First-principles data

barium technetium oxide (BaTcO3) (Pm-3m) | r2SCAN | shear modulus G 103 GPa | elastic modulus (E) 259 GPa
CoRhBi2 (P-3m1) | r2SCAN+rVV10 | shear modulus G 37 GPa | elastic modulus (E) 98 GPa
chromium gallium carbide (P63/mmc) | r2SCAN | shear modulus G 95 GPa | elastic modulus (E) 234 GPa
intermetallic Cr3Co7Ga6 (P4/mmm) | r2SCAN | shear modulus G 99 GPa | elastic modulus (E) 248 GPa
intermetallic LiVCo2 (Fm-3m) | r2SCAN | shear modulus G 78 GPa | elastic modulus (E) 194 GPa
VO2 (C2/c) | r2SCAN+U | shear modulus G 69 GPa | elastic modulus (E) 172 GPa
Zn2InSbN4 (I-4) | r2SCAN | shear modulus G 66 GPa | elastic modulus (E) 171 GPa
copper magnesium rhodium oxide (Cu3MgRh2O6) (C2/m) | r2SCAN | shear modulus G 43 GPa | elastic modulus (E) 118 GPa
Fr2SbH (Pnma) | r2SCAN+rVV10 | shear modulus G 4 GPa | elastic modulus (E) 11 GPa
tantalum tungsten carbide (TaW4C5) (R3m) | r2SCAN | shear modulus G 228 GPa | elastic modulus (E) 571 GPa
calcium lanthanum molybdenum oxide (CaLa2MoO6) (P21/c) | r2SCAN | shear modulus G 56 GPa | elastic modulus (E) 150 GPa
intermetallic Ti5Co8Rh2In5 (R-3m) | r2SCAN | shear modulus G 78 GPa | elastic modulus (E) 199 GPa